formula & symmetry & system & theory & remark & result \\
\hline
BaCaCu$_{4}$O$_{6}$ & P2$_{1}$/m, monoclinic & fixed CaPbCu$_{4}$O$_{6}$ cell & r²SCAN & doubtful: the k-mesh, or the interpolation on it, may be too coarse & modulus of rigidity (Hill average) 14.52 GPa; aggregate Young's modulus Y (VRH) 40.60 GPa \\
WTa$_{3}$Se$_{8}$ & P$\bar{6}$m2, hexagonal & - & LDA & - & E$_{f}$ -0.78 eV atom⁻¹ \\
InBNP & C2/m & - & r²SCAN & - & reciprocal of the direction-averaged inverse hole effective mass 0.420 m₀ \\
Cd2GeSiN4 & I-42m & - & TASK & - & reciprocal of the direction-averaged inverse hole effective mass 1.364 m₀ \\
IrB$_{2}$ & Pmmn, orthorhombic & at 5 GPa & PBEsol & - & volume 9.3 Å³ per atom \\
TaV$_{6}$ & I4/mmm, tetragonal & - & LDA & - & density of states within about 0.2 eV of the Fermi energy 1.685 states/eV per atom \\
ReSeTe & P63mc & - & r2SCAN+D3(BJ) & - & lattice parameter a 3.543 Å; c 12.89 Å; ρ 9.310 g/cm³; mean nearest-neighbour (NN) spacing 2.572 Å \\
PtCo4Ni3 & P3m1 & - & r2SCAN+rVV10 & - & net spin moment 1.23 μB/atom \\
CoCu$_{3}$Al$_{4}$ & P4/mmm, tetragonal & - & PBEsol & - & calculated band gap 0.00 eV \\
Bi$_{4}$As$_{3}$Se & Pm, monoclinic & - & PBEsol+D3(BJ) & - & density of states within about 0.2 eV of the Fermi energy 0.394 states/eV per atom \\
Ti$_{4}$CoAu & P4/mmm, tetragonal & - & r²SCAN & - & ρ 7.891 g/cm³; mean nearest-neighbour (NN) spacing 2.708 Å; lattice parameter a 2.988 Å; c 10.55 Å; mean distance d$_{avg}$ of the 8 nearest atoms from the Co site 2.591 Å \\
WPd3 & Pm-3m & - & PET-OMat-S (machine-learned potential) & - & VRH Poisson's ratio 0.342; polycrystalline P-wave velocity 5.111 km s⁻¹; S-wave velocity of the polycrystalline material 2.503 km s⁻¹; elastic-constant Debye temperature T$_{D}$ 337.4 K \\
W3Pt & Pm-3n & on the lattice of Nb3Pt & LDA & - & density of states within about 0.2 eV of the Fermi energy 1.035 states/eV per atom \\
MnFe5GeGa & Amm2 & +0.5% uniaxial strain along [010] & PBEsol & - & maximum distance from Fe to its first-shell neighbors 2.647 Å; mean transverse normal strain -0.165 % \\
Ta$_{2}$MoS$_{4}$Te$_{2}$ & P3m1, trigonal & - & rev-vdW-DF2 & - & volume 21.7 Å³ per atom \\
CoNiCu4Al4 & Cm & +1% uniaxial strain along [001] & AM05 & - & density of states within about 0.2 eV of the Fermi energy 0.535 states/eV per atom \\
C$_{2}$F$_{3}$N & Cmc2$_{1}$, orthorhombic & at 3 GPa & HSE06+D3 & doubtful & reciprocal of the direction-averaged inverse hole effective mass 5.310 m₀ \\
Gd2Ni8AlGe & Immm & - & PBEsol & - & density of states within about 0.4 eV of the Fermi energy 0.652 states/eV per atom; spin polarization near the Fermi level 1.69 %; maximum atom-resolved spin moment 6.957 μ_B \\
Mn3Pt2PdNi6 & Pmm2 & - & r²SCAN & - & calculated band gap 0.00 eV \\
Ti$_{4}$RhCo$_{3}$ & P4/mmm, tetragonal & - & TASK & - & net spin moment 0.42 μB/atom \\
C5H10N2Te2 & C2/c & at 6 GPa & r2SCAN+D3(BJ) & - & calculated lowest direct band-gap energy E$_{dir}$ 1.448 eV \\
AgF$_{2}$ & Cmce, orthorhombic & - & r2SCAN+D3(BJ) & - & maximum distance from Ag to its first-shell neighbors 2.082 Å \\
Li3AgLu4S8 & P-3m1 & - & PBEsol & - & optical transition energy (median) 5.268 eV; reciprocal of the direction-averaged inverse hole effective mass 0.413 m₀ \\
Rb$_{4}$F$_{3}$Br & Pmmm, orthorhombic & - & HSE06 & - & E$_{f}$ -2.46 eV atom⁻¹ \\